Simulation summary

PBEsol ΔSCF on r2SCAN+rVV10 geometries predicts that a surface Cu atom (bonded to 9 Cu, and to O of the adsorbate; 0.1 Å above the adsorbate-free surface's top heavy atom) beside the adsorbed product of the step MoO2Cl* → MoO2* + Cl* (earlier: MoO2Cl2 dissociates at its bond to Cl) on bare Cu(111) (coverage 1.14 per nm²) (remark: its lab check passed, but had no case like this; the product may have lower forms) has a core-level Cu 2p3/2 binding energy (from the Fermi level, calibrated to one measured line) of 932.49 eV and a core-level Cu 2p3/2 binding-energy shift (relative to the substrate's own line) of -0.32 eV.